Calculated properties

With HSEsol, we obtain for the (110) facet of Ru2IrSi3 (space group P4/mmm) (4.2 Å thin film) a work function of 5.06 eV. Calculations on the (11-20) facet of CuSnSb (space group P3m1) (6.1 Å thin film) with DFT-HSE06 yield a work function of 4.51 eV. With DFT-PBEsol, we obtain for the (110) facet of CoNi5Cu4 (space group P4/mmm) (3.5 Å thin film) a work function of 5.00 eV. With r2SCAN+D3(BJ), we obtain for the (11-20) facet of Sc4GaC2Bi (space group P-6m2) (8.4 Å thin film) a work function of 2.81 eV. With DFT-r2SCAN, we obtain for the (111) facet of CuSn2 (space group Fm-3m) (18.5 Å thin film) a work function of 4.31 eV. Calculations on the (100) surface of Ag3Cu (space group P4/nmm) (7.1 Å film) with DFT-HSE06 (remark: doubtful) yield a work function of 4.05 eV. Calculations on the (100) facet of Cr3NAs (space group I4/mcm) (5.3 Å thin film) with r2SCAN+rVV10 (remark: doubtful: the cells may be in different spin or electronic states, so their differences needn't come from the stated change) yield a work function of 3.57 eV. With v2-sregTM, we obtain for the (100) facet of HfZr2Ga2 (space group P4/mbm) (7.2 Å thin film) a work function of 3.85 eV.